CuAu-ordered AlGaAs2 in P-4m2, under biaxial strain of -1% in the (001) plane
functional: DFT-LDA
hole mass (harmonic mean over directions): 0.159 m_e
energy relative to the unstrained cell: 1.654 meV/atom
mean in-plane stress, positive in tension: -1.210 GPa

BiNbTe4 in P-6m2
functional: PBE+D3(BJ)
formation energy: -0.2 eV/atom